Formula & Symmetry & Functional & Transverse speed of sound in a polycrystal [km/s] & Elastic Debye temperature [K] \\
\hline
AlTiY2N4 & P-42m, tetragonal & PET-MAD-S 1.6 (machine-learned potential) & 3.433 & 472.0 \\
NbZr2Hf2C3N2 & Imm2, orthorhombic & PET-MAD-S 1.6 (machine-learned potential) & 4.103 & 587.9 \\
Ga3Al5Au4 & P-43m, cubic & MACE-MPA-0 (machine-learned potential) & 1.927 & 242.1 \\
GaAl5In2O12 & P1, triclinic & MACE-MPA-0+D3(BJ) (machine-learned potential) & 3.940 & 591.9 \\
Bi8O8TeSe3 & C2/m, monoclinic & PBEsol & 1.943 & 244.1 \\
Ni2CoAl6 & P-31m, trigonal & MEAM (force field) & 3.018 & 416.7 \\
Sc2CN & P4/mmm & r2SCAN+D3(BJ) & 5.447 & 786.9 \\
NiIrRuPdSi8 & P2/m, monoclinic & PET-OMat-S (machine-learned potential) & 2.279 & 310.8 \\
RuPtPd4Bi6 & R-3 & PET-OMat-S (machine-learned potential) & 1.430 & 169.3 \\
Al4Ga3InP6As2 & Cm, monoclinic & GFN1-xTB (tight binding) & 3.042 & 358.8 \\
RhSb2Se8 & P-1, triclinic & PBE & 1.681 & 190.5 \\
RbCs3F4 & Pm-3m, cubic & PET-MAD-S 1.6 (machine-learned potential) & 1.639 & 183.5 \\
Ga4AlIn3Sb8 & R3m & SevenNet-l3i5 (machine-learned potential) & 1.723 & 179.7 \\
VTaCN & Cm, monoclinic & MACE-MPA-0 (machine-learned potential) & 3.212 & 495.2 \\
Cd6S3TeSe2 & P31m, trigonal & Stillinger-Weber (force field) & 2.478 & 272.4 \\
In3ScO6 & R3, rhombohedral & PBE & 3.178 & 451.8 \\
Ba4SnPbO8 & P2/m & MACE-MPA-0 (machine-learned potential) & 2.273 & 288.0 \\
Hg2MgZn5S4Te4 & P1 & MACE-MPA-0+D3(BJ) (machine-learned potential) & 1.578 & 179.8 \\
SnZn2Mg2SiO8 & Imm2, orthorhombic & MACE-MPA-0+D3(BJ) (machine-learned potential) & 3.559 & 538.0 \\
TiHf2ZrN4 & Cm, monoclinic & MACE-MPA-0 (machine-learned potential) & 3.641 & 537.7 \\
Na4H3F & Pm-3m & PET-MAD-S 1.6 (machine-learned potential) & 3.687 & 512.9 \\
GeCSi10 & Cm, monoclinic & GFN1-xTB (tight binding) & 3.223 & 396.2 \\
GaIn6ScO12 & R3, rhombohedral & MACE-MPA-0 (machine-learned potential) & 3.123 & 446.8 \\
WMoSi2O8 & Immm, orthorhombic & PET-OMat-S (machine-learned potential) & 4.387 & 673.4 \\